Calculated properties

Ra2CuO2Cl (R-3m), (10-14) surface by r²SCAN+U+rVV10 => surface energy 0.48 J/m2